formula & space group & case & theory & work function [eV] \\
\hline
tetragonal Mo2 O6 W1 (100) surface & P42/mnm, No. 136 & 9.8 Å film & GAM & 6.02 \\